Calculations on an O vacancy near the interface of Al2O3 on Ge(001) (6.0 Å into the amorphous Al2O3 from interface 2, the lower (001) face of Ge against Al2O3, at a site bonded to 3 Al) with TASK (remark: one site in one model; shallow levels aren't counted; includes a wider rearrangement of the stack; a lower structure may be missing) yield an equilibrium charge state for any Fermi level position in the Ge gap of 2 e.
Calculations on a Ge dangling bond (backed by three O) with B in place of the Ge near the interface of GeO2 on Ge(001) (d_int = 3.6 Å (in a-GeO₂, from interface #2)) with HSE06 hybrid DFT (remark: one site in one model; shallow levels aren't counted) yield an equilibrium charge state for any Fermi level position in the Ge gap of 0.00 e.